Calculated properties

1. MoO3-II in P21/m: DFT-LDA theoretical band gap 1.29 eV; vs measured: MoO3 (α): band gap 3.0 eV (approximate, reported values vary from 2.7 to 3.2 eV)